With HSE06 ΔSCF on r2SCAN geometries, we obtain for a Ga atom (neighbours O at 1.83, 1.85 and 1.86 Å; H at 1.71 Å; nearest metal In at 3.04 Å; 1.71 Å from the defect) at an O vacancy holding one H (charge +1; as H on metal; the missing O was bonded to 2 Ga and 1 Zn; nearest metals Ga at 1.9 Å, Ga at 1.9 Å, Zn at 2.3 Å, Zn at 3.6 Å and Zn at 3.7 Å) in a-In–Ga–Zn–O with cation ratio In:Ga:Zn = 1:4:1 (remark: not checked against measurements; a learned potential made the glass; without the cell's charged background, about 0.2 eV higher per unit of positive charge) a Ga 2p core-level binding energy shift relative to the Ga average in the defect-free film of 0.62 eV.

Calculations on a Ga atom (neighbours O at 1.82, 1.86 and 1.94 Å; H at 1.66 Å; nearest metal In at 3.16 Å; 1.66 Å from the defect) at an O vacancy holding one H (charge +1; as H on metal; the missing O was bonded to 2 In and 1 Ga; nearest metals Ga at 1.9 Å, In at 2.1 Å, In at 2.4 Å, Ga at 3.0 Å and In at 3.1 Å) in amorphous In-Ga oxide (In:Ga = 2:1) with LAK ΔSCF on r2SCAN geometries (remark: not checked against measurements; a learned potential made the glass; without the cell's charged background, about 0.2 eV higher per unit of positive charge) yield a Ga 2p core-level binding energy shift relative to the Ga average in the defect-free film of 0.40 eV.

Calculations on a Ga atom (neighbours O at 1.90, 1.91, 1.98 and 1.98 Å; H at 1.59 Å; nearest metal Ga at 2.89 Å; 1.59 Å from the defect) at interstitial H (charge -1; as H on metal; nearest metals Ga at 1.6 Å, Ga at 2.5 Å, Zn at 2.6 Å, Ga at 2.9 Å and Ga at 3.1 Å) in amorphous gallium-zinc oxide (2:1 Ga:Zn) with r2SCAN ΔSCF (remark: not checked against measurements; a learned potential made the glass; usually not the lowest form at this charge; without the cell's charged background, about 0.2 eV higher per unit of positive charge) yield a Ga 2p core-level binding energy shift relative to the Ga average in the defect-free film of -0.76 eV.

Calculations on a Ga atom (neighbours O at 1.84, 1.86, 1.87 and 1.94 Å; nearest metal Ga at 2.97 Å; 2.35 Å from the defect) at interstitial H (charge +1; as a hydroxyl; nearest metals Ga at 2.3 Å, Ga at 2.8 Å, Ga at 2.9 Å, Zn at 2.9 Å and Ga at 3.1 Å) in amorphous gallium-zinc oxide (5:1 Ga:Zn) with LAK ΔSCF on r2SCAN geometries (remark: not checked against measurements; a learned potential made the glass; without the cell's charged background, about 0.2 eV higher per unit of positive charge) yield a Ga 2p core-level binding energy shift relative to the Ga average in the defect-free film of 0.50 eV.

Calculations on a Ga atom (with a share of the trapped electrons; neighbours O at 1.86, 1.90, 1.91 and 2.10 Å; nearest metal In at 2.74 Å; 1.76 Å from the defect) at an O vacancy (charge 0; the missing O was bonded to 1 In and 2 Ga; nearest metals Ga at 1.8 Å, In at 1.8 Å, Ga at 2.8 Å, Ga at 3.3 Å and Zn at 3.3 Å) in a-In–Ga–Zn–O with cation ratio In:Ga:Zn = 1:3:2 with HSE06 ΔSCF on r2SCAN geometries (remark: not checked against measurements; a learned potential made the glass) yield a Ga 2p core-level binding energy shift relative to the Ga average in the defect-free film of -0.65 eV.

With PBEsol ΔSCF on r2SCAN geometries, we obtain for the (In_Ga + Gaᵢ) complex in monoclinic Ga₂O₃ (charge +3, on the Ga site with 4 O at 1.84 to 1.87 Å and the Ga site with 6 O at 1.94 to 2.07 Å, atom: Ga with 4 O at 1.75 to 1.90 Å, part of the defect) (remark: such values missed their lab check, which had only other elements) a Ga 2p core-level shift with respect to the site-averaged pristine bulk value of 1.70 eV.

With HSE06 ΔSCF on r2SCAN geometries, we obtain for the (Ga_Ti + Hᵢ) complex in rutile (TiO₂) (charge 0, atom: Ga with 6 O at 1.94 to 2.03 Å, part of the defect) (remark: such values missed their lab check, which had only other elements) a Ga 2p binding energy minus that of gallium substituting for titanium in charge state -1 of 0.10 eV.

Calculations on a Ga atom (bonded to 1 H at 1.82 Å and 4 N at 1.97 to 2.03 Å; bonded to the added H; 1.6 Å into the GaN from the interface at the N face (000-1) of GaN) at interstitial H (charge -1; 2.3 Å into the GaN from the interface at the N face (000-1) of GaN) in a stack of Al₀.₂₅Ga₀.₇₅N coherently grown on (0001)-oriented GaN with r2SCAN ΔSCF on HSE06 geometries (remark: atoms' shifts narrowly missed their lab check; one small model of the interface; the alloy is an ordered stand-in) yield a ΔBE (Ga 2p, same atom, with defect minus without) of -0.71 eV.

Calculations on a Ga atom (neighbours O at 1.80, 1.88 and 1.92 Å; H at 1.63 Å; nearest metal In at 2.97 Å; 1.63 Å from the defect) at interstitial H (charge -1; as H on metal; nearest metals Ga at 1.6 Å, In at 2.0 Å, Zn at 3.0 Å, Ga at 3.1 Å and In at 3.5 Å) in amorphous In-Ga-Zn oxide (In:Ga:Zn = 2:3:1) with LAK ΔSCF on r2SCAN geometries (remark: not checked against measurements; a learned potential made the glass; usually not the lowest form at this charge; includes a lasting rearrangement of the glass; without the cell's charged background, about 0.2 eV higher per unit of positive charge) yield a Ga 2p core-level binding energy shift relative to the Ga average in the defect-free film of -0.48 eV.

Calculations on a Ga atom (with a share of the trapped electrons; neighbours O at 1.90, 1.91 and 1.96 Å; nearest metal Zn at 2.47 Å; 1.47 Å from the defect) at an O vacancy holding one H (charge -1; as H on metal; the missing O was bonded to 1 In, 1 Ga and 1 Zn; nearest metals Ga at 1.5 Å, Zn at 1.7 Å, In at 2.3 Å, Zn at 3.0 Å and Zn at 3.3 Å) in InGaZnO₄ in a low-density amorphous state at 5.24 g/cm³ with r2SCAN ΔSCF (remark: not checked against measurements; a learned potential made the glass; it may ionize in a larger cell; metals trap two of the electrons, and in HSE06 such forms are almost never as stable as charge +1; without the cell's charged background, about 0.2 eV higher per unit of positive charge) yield a Ga 2p core-level binding energy shift relative to the Ga average in the defect-free film of -0.66 eV.

With HSE06 ΔSCF on r2SCAN geometries, we obtain for the (Zn_Ga + v_P) complex in gallium phosphide GaP (charge +2, atom: Ga with 3 P at 2.29 to 2.30 Å, 2.9 Å from the defect) (remark: such values missed their lab check, which had only other elements; one k-point can split like atoms by about 0.3 eV) a Ga 2p core-level binding energy shift from the defect-free crystal of 1.25 eV.

With r2SCAN ΔSCF, we obtain for a Ga atom (with a share of the trapped electrons; neighbours O at 1.87, 1.93 and 1.98 Å; nearest metal Ga at 2.47 Å; 1.66 Å from the defect) at an O vacancy holding one H (charge -1; as H on metal; the missing O was bonded to 2 Ga and 2 Zn; nearest metals Ga at 1.1 Å, Ga at 1.7 Å, Zn at 2.3 Å, Zn at 2.4 Å and Zn at 3.5 Å) in amorphous gallium-zinc oxide (1:1 Ga:Zn) (remark: not checked against measurements; a learned potential made the glass; metals trap two of the electrons; without the cell's charged background, about 0.2 eV higher per unit of positive charge) a Ga 2p core-level binding energy shift relative to the Ga average in the defect-free film of -0.34 eV.